Calculated properties

| compound | space group | functional | remark | result |
|---|---|---|---|---|
| Zr2Pt2InSb | No. 122 | r2SCAN | - | electron mass m* in the basal (ab) plane 1.0 m_e; effective mass of electrons along the crystallographic c axis 0.82 m_e |
| Ta4Cr9 | No. 166 | r2SCAN | - | G-modulus 93.0 GPa; Young's modulus E 245 GPa; Poisson coefficient 0.32; mass density 11.1 g cm⁻³; hydrostatic bulk modulus 221 GPa; universal anisotropy index (5G_V/GR + KV/KR − 6) 0.11 |
| BeAsBr | Cmcm | r2SCAN+rVV10 shifted to the HSE06 gap | - | index of refraction along a at a wavelength of 589 nm 2.23; refractive index n along [010] at λ = 589 nm 2.42; refractive index along the c axis at 589 nm 2.61 |
| LiBaInF6 | No. 163 | r2SCAN shifted to the HSE06 gap | - | ordinary-ray index of refraction at a wavelength of 589 nm 1.45; refractive index along the c axis at 589 nm 1.46 |
| Mg5Ag3 | No. 140 | r2SCAN | metallic, and in good metals electrons carry most of the heat | bulk-to-shear modulus ratio 1.80; longitudinal sound velocity vL 4.67 km s⁻¹; transverse sound velocity 2.64 km s⁻¹; average elastic wave velocity vm 2.94 km s⁻¹; Debye temperature θD 326 K; minimum phonon thermal conductivity 0.77 W/mK |
| BaIn4Bi2 | No. 136 | r2SCAN+rVV10 | - | ΔEf -0.31 eV atom⁻¹ |
| CaAg2GeF8 | No. 10 | r2SCAN | - | silver 4d occupation number per atom 9.9; silver 4d band centre (filled states only, valence band top at zero) -0.97 eV; germanium 4s occupation number per atom 0.5; germanium 4s band centre (filled states only, valence band top at zero) -9.65 eV; germanium 4p occupation number per atom 0.7; germanium 4p band centre (filled states only, valence band top at zero) -6.94 eV |
| La2CuS4 | No. 11 | r2SCAN | - | R at λ = 450 nm 25 %; R at λ = 550 nm 25 %; R at λ = 633 nm 22 %; R at λ = 650 nm 22 % |